Within DFT (r2SCAN), rhombohedral Sr6ScAlB6O18 (space group R-3, rhombohedral) is found to have a magnetization M of 0.00 μB per atom.